Crystal & Space group & Case & Method & Remark & Result \\
\hline
P substituting for Ni at the (011) twin boundary in MnP-type NiSi & - & substituting for Ni 3.1 Å from the boundary plane, one solute atom per 0.66 nm² & r²SCAN & not checked against measurements & segregation energy from substitutional solution in the NiSi bulk (negative when the solute is bound) -0.27 eV \\
gas-phase dissociative ionization e⁻ + ZnEt(NHtBu) → Zn(NHtBu) + C2H5⁺ + 2 e⁻ & - & - & PBE0-D3(BJ)//ωB97X-D3(BJ) & not checked against measurements & thermochemical threshold at 0 K 11.02 eV \\
CHCHCHCHCHCH adsorbate on Cu(111) & - & - & r²SCAN+rVV10//rev-vdW-DF2 & the same calculation in rev-vdW-DF2 missed its lab check & formation energy referenced to gas-phase CH$_{4}$ and H$_{2}$ 8.02 eV \\
zinc-blende aluminum phosphide & - & phosphorus-site germanium, -1 charge state, excluding phonon scattering by free carriers & PBEsol (partly with r²SCAN force constants) + T-matrix and Boltzmann transport & the same calculation in r2SCAN missed its lab check on dopants that give free carriers; the defect's scattering is probably a little low & defect concentration for a 10% reduction in lattice thermal conductivity at 300 K 7.4e+18 cm^-3; defect concentration for a 50% reduction in lattice thermal conductivity at 300 K 1.6e+20 cm^-3 \\
diamond cubic silicon & Fd$\bar{3}$m, #227 & substitutional sulfur atom, q = +1, 1 unpaired spin, defect density 1e20 cm⁻³, without phonon-carrier scattering & PBEsol (partly with r²SCAN force constants) + T-matrix and Boltzmann transport & the same calculation in r2SCAN missed its lab check on dopants that give free carriers; leaves out scattering by the defect's spin or reorientation; from a small supercell, whose images affect the defect strongly & mean rate of pure mass-difference scattering of phonons by defects at 1 THz 0.00066 ns⁻¹; mean rate of pure mass-difference scattering of phonons by defects at 1.5 THz 0.0037 ns⁻¹; mean rate of pure mass-difference scattering of phonons by defects at 2 THz 0.014 ns⁻¹; mean rate of pure mass-difference scattering of phonons by defects at 3 THz 0.19 ns⁻¹; mean rate of pure mass-difference scattering of phonons by defects at 4 THz 1.0 ns⁻¹; mean rate of pure mass-difference scattering of phonons by defects at 6 THz 1.0 ns⁻¹ \\
Zr-Os compound ZrOs$_{2}$ & P6$_{3}$/mmc, #194 & after r2SCAN structural relaxation & r²SCAN + Boltzmann transport with a constant mean free path & this method missed its lab check; the bands' parts of the mean Hall coefficient nearly cancel, so unequal scattering could change even its sign & ordinary R$_{H}$ at 295 K (H ∥ a, low-field limit, negative if electron-like) 0.023 ×10⁻¹⁰ m³/C; ordinary part of the weak-field Hall coefficient at 295 K for H//c (R$_{H}$ < 0 if electron-like) -4.71 ×10⁻¹⁰ m³/C; directional mean of the ordinary Hall coefficient for ω$_{cτ}$ ≪ 1 at 295 K (R$_{H}$ < 0 for electrons) -1.55 ×10⁻¹⁰ m³/C \\
amorphous gallium-zinc oxide (1:2 Ga:Zn) & - & O atom (bonded to 1 Ga and 2 Zn; 2.81 Å from the defect) at an O vacancy (charge +2; the missing O was bonded to 2 Ga and 2 Zn; nearest metals Zn at 1.6 Å, Zn at 2.1 Å, Ga at 2.4 Å, Ga at 2.9 Å and Zn at 3.1 Å) & LAK on r²SCAN geometries & such values missed their lab check; a learned potential made the glass; includes a lasting rearrangement of the glass & ¹⁷O quadrupole coupling constant (C_Q) 3.36 MHz \\
Ir adatom on a free-standing GaS monolayer containing a single top-layer S vacancy & - & - & r²SCAN+rVV10 & not checked against measurements; a trap on the path costs more to leave; from below, a trap on the path costs more to leave; the highest hop lies on one face, not in the crossing & activation energy for passing through the sheet from above, starting from the landing site 4.26 eV; permeation barrier through the sheet from the lower side, relative to the adsorption site where the atom lands 0.08 eV \\
the reaction CH3O* → CH3* + O* on N-terminated ε-TaN(10-11) & - & - & rev-vdW-DF2 & not checked against measurements & ΔE$_{rxn}$ (species adsorbed separately) -1.42 eV \\
amorphous MoO$_{3}$ with 4.1 OH/nm² (model of the native oxide on Mo) & - & HfCl4 adsorbed on a full inhibitor layer of acetylacetone (enol) (bound by Hacac + OH* → C5H7O2* + H2O; 4.1 per nm²), less one molecule per cell,, cell footprint 1.46 nm² & HSE06-D3(BJ)//r²SCAN+rVV10 & not checked against measurements; a better pose may have been missed; one patch of a glass that a learned potential made; the inhibitor has turned some surface atoms into loose molecules, and may etch; the reference layer relaxed to a lower form & molecular adsorption energy (negative if bound) -0.98 eV \\
α-quartz silica & - & silicon-site boron paired with silicon-site arsenic, charge -1, spin 1/2, about C1 symmetry, nucleus: O with 1 B at 1.46 Å and 1 Si at 1.60 Å, 3.9 Å from the atom with the most spin & r²SCAN on HSE06 geometries & this charge is never the stable one & ¹⁷O nuclear quadrupole coupling e²Qq/h -5.45 MHz; net spin within the atom's Voronoi cell 0.032 electrons \\
amorphous InGaZnO4 of low density (5.24 g/cm³) & - & O atom (of a hydroxyl; neighbours In at 2.11 Å (which has 4 O), In at 2.13 Å (5 O); H at 0.964 Å; 0.96 Å from the defect) at an O vacancy holding two H (charge +2; as one H on metal and a hydroxyl; the missing O was bonded to 2 In and 2 Zn; nearest metals In at 2.0 Å, In at 2.2 Å, Zn at 2.2 Å, Zn at 2.3 Å and Ga at 3.4 Å) & r²SCAN & such values missed their lab check; a learned potential made the glass & ¹⁷O quadrupole coupling constant (C_Q) -6.92 MHz; asymmetry parameter η of the electric field gradient tensor 0.41 \\
reaction [Pb(H$_{2}$O)$_{6}$]²⁺ + C$_{2}$O$_{4}$²⁻ ⇌ [Pb(C$_{2}$O$_{4}$)(H$_{2}$O)$_{2}$] + 4 H$_{2}$O in aqueous solution & - & ligand, in any protonation state: oxalate & DLPNO-CCSD(T)/CBS//B3LYP-D4 plus ωB97M-V/SMD solvation with no outer waters & the same calculation in ωB97M-V/SMD missed its lab check; the method's mean absolute error on like measurements is 9.5 log units & log10 of the association constant at 25 °C 19.2 \\
free-standing ($\bar{1}$11) slab of monoclinic (P21/c) HfO$_{2}$ with 5 cation layers & - & 4 HF(ads) per side per cell, cell area 44 Å² & r²SCAN+rVV10 & not checked against measurements & interlayer relaxation between cation layers 1 and 2 relative to the bulk (numbered from the surface, averaged over both faces) 0.9 %; interlayer relaxation between cation layers 2 and 3 relative to the bulk (numbered from the surface, averaged over both faces) 0.5 % \\
hydrogen interstitial defect in a-In-Zn-O, In/Zn = 1/5 & - & - & HISS & a learned potential made the glass; not checked against measurements; some of its traps are shallow in r2SCAN, and may ionise in a larger cell & between-site standard deviation of E$_{OH}$ − E$_{hydride}$ (charge state -1, OH adjacent to two trapped electrons) 0.43 eV \\
amorphous indium-gallium oxide (3:1 In:Ga) & - & metal with a share of the trapped electrons at interstitial H (charge -1; with two electrons trapped on metals) & HSE06 ΔSCF on r²SCAN geometries & not checked against measurements; a learned potential made the glass; without the cell's charged background, about 0.2 eV higher per unit of positive charge; some sites may ionize in a larger cell; some sites include a lasting rearrangement of the glass; most sites are probably less stable than at charge +1 & Ga 2p ⟨ΔE$_{b}$⟩ over 4 Ga sites (zero at the mean Ga binding energy of the film without defects) -0.31 eV; minimum Ga 2p core-level binding-energy shift over 4 Ga sites (relative to the Ga mean in the defect-free film) -0.73 eV; Ga 2p chemical shift with respect to the average Ga 2p binding energy in the defect-free film, highest of 4 sites where that atom is gallium -0.16 eV \\